Calculated properties

1. clean GaAs(110) slab, surface As atom (bonded to 2 Ga and As; 1.0 Å above the adsorbate-free surface's top heavy atom) beside reacted N2O (split into N2 (with no bond to the surface) and O (on Ga)), areal coverage of 0.74 per square nanometer: r2SCAN on r2SCAN+rVV10 geometries (remark: other products may be lower) Bader charge of As (ground state) -0.30 e, Bader charge of As (with the core hole, counting its charge) -0.43 e